{"compound": "monoclinic CrI2·2H2O", "space_group": "C2/m", "method": "r2SCAN+U+rVV10", "formation enthalpy [eV/atom]": -0.93}
{"compound": "Rb2HgPaCl6", "space_group": "R3", "method": "r2SCAN+rVV10", "net magnetization [T]": 0.030}
{"compound": "orthorhombic Ta2CuO6", "space_group": "Imm2", "method": "DFT-r2SCAN", "cell volume per atom [Å³/atom]": 12.1}
{"compound": "tetragonal RhFe4Hf5", "space_group": "P4/mmm", "method": "DFT-r2SCAN", "Hf 5d partial density of states at the Fermi level per eV per Hf atom": 0.29, "Fe 3d partial density of states at the Fermi level per eV per Fe atom": 0.30, "Rh 4d partial density of states at the Fermi level per eV per Rh atom": 0.41}
{"compound": "LaAuSi", "space_group": "P-6m2", "method": "DFT-r2SCAN", "N(EF) with SOC [per eV per atom]": 0.72}
{"compound": "orthorhombic Al9Ag4Sc11", "space_group": "Cmmm", "method": "DFT-r2SCAN", "R(450 nm) [%]": 55, "R(550 nm) [%]": 59, "R(633 nm) [%]": 58, "R(650 nm) [%]": 57}
{"compound": "LaNi3Pt2", "space_group": "Cmmm", "method": "DFT-r2SCAN", "(ρλ)_max (worst transport axis) [×10⁻¹⁶ Ω m²]": 16.7, "degree of transport spin polarisation [%]": -1}
{"compound": "C13H16N4O4S", "space_group": "P-1", "method": "r2SCAN+rVV10 shifted to the HSE06 gap", "n∞": 1.79, "ε∞": 3.20, "589 nm refractive index": 1.85, "Δn (long-wavelength limit)": 0.257, "refractive-index anisotropy at 589 nm": 0.307, "direct optical absorption onset E_onset at 1 μm⁻¹ [eV]": 2.75}